Crystal	Space group	Method	Total oscillator strength per unit volume of the lowest-energy bright exciton [per nm³]	E(S<sub>1</sub>) − E(T<sub>1</sub>) [meV]	Polarization-maximized oscillator strength of the lowest bright excitonic transition [per nm³]	BSE-calculated electron–hole binding energy of the lowest-lying spin-singlet exciton [eV]	Splitting between the lowest singlet and the lowest bright exciton [meV]	Offset above S<sub>1</sub> of the lowest singlet exciton that is not optically dark [meV]
Rb<sub>3</sub>NbS<sub>4</sub>	Pnma	the Bethe-Salpeter equation (on r2SCAN's bands)	0.28	229.6	0.9	1.380	286	286